{"formula": "(101) surface of α-cristobalite SiO2 with 4.9 Q³ silanols/nm²", "case": "band of the antisymmetric Si-C stretch of CH3 bonded to Si (mixed with the rock of CH3 bonded to Si; one mode per cell) at the reacting site before the step O-SiMe3* + ZnEt2 → O-ZnEt* + SiMe3Et (earlier: SiMe3(NMe2) binds at O-H and loses NMe2 as HNMe2), 1.6 nm² cell", "xc": "r²SCAN+rVV10", "remark": "not checked against measurements; less sure, as it couples to atoms that were held", "I_IR per cell (E ⊥ surface) [km/mol]": 0.1}